Calculated properties

ordered Mg0.5Zn0.5S0.5Se0.5 (R3m)
functional: DFT-LDA
energy of formation: -1.0 eV per atom

Bi1 Cu1 Li1 Rh1 (F-43m)
functional: GGA-PBEsol
energy of formation: -0.1 eV per atom

ordered Cd0.5Hg0.25Zn0.25Se (P3m1)
functional: r²SCAN+rVV10
remark: doubtful: it includes the strain energy of another functional's geometry
energy of formation: -0.6 eV per atom

Sn2CdSeTe2 (P3m1)
functional: PET-OMat-S (machine-learned potential)
energy of formation: -0.3 eV per atom

Cd3 Mn2 Te5 (R-3m)
functional: MACE-MPA-0 (machine-learned potential)
remark: not the ground state
energy of formation: -0.2 eV per atom

Au1 Cu1 Ni4 Sn2 (R-3m)
functional: GGA-PBE
remark: doubtful: it includes the strain energy of another functional's geometry
energy of formation: 0.0 eV per atom

AgCu2Al (R3m)
functional: optB88-vdW
energy of formation: -0.1 eV per atom

S1 Se3 Ti1 W1 (P3m1)
functional: DFT-LDA
remark: doubtful: it includes the strain energy of another functional's geometry
energy of formation: -0.9 eV per atom